hybrid DFT (HSE06) gives La2MoO6 (I-42m) (at 12 GPa) an onset of the high-absorption region (α ≥ 10/μm) of 5.524 eV, an optical reflectance for 589 nm light of 12.22 %, an index of refraction at 589 nm of 2.075, an optical constant k at λ = 589 nm of 0.000, an index of refraction at 193 nm of 2.234 and an optical constant k at λ = 193 nm of 0.973.

MACE-MPA-0 (machine-learned potential) predicts that Pd2AuCuSn4 (No. 162) has a heat of formation of -0.31 eV per atom.

HISS gives Rh2CoPtAl4 (R-3m) a calculated band gap of 0.00 eV.

PET-OMat-S (machine-learned potential) predicts that CdHgSSe (No. 160) has a softest optical mode frequency at q = 0 (negative if unstable) of 23.38 cm^-1.